When gaseous TiH(iPr)3 (name: hydridotriisopropyltitanium) is calculated with PBE0-D3(BJ)//ωB97X-D3(BJ) (remark: not checked against measurements), the first vertical ionization energy is 7.99 eV, the adiabatic ionization potential with rearrangement of the cation is 5.52 eV, the vertical first electron affinity is 0.30 eV, the adiabatic electron affinity is 0.84 eV and the anion VDE is 1.08 eV.